Simulation summary

RhAl (CsCl prototype), Σ5 (310)[001] symmetric tilt GB, Mn on Al site, one impurity atom per 0.84 nm²
functional: GGA-PBEsol
remark: not checked against measurements
segregation energy at the most stable site, relative to a substitutional site in bulk RhAl (negative = favorable segregation): 0.05 eV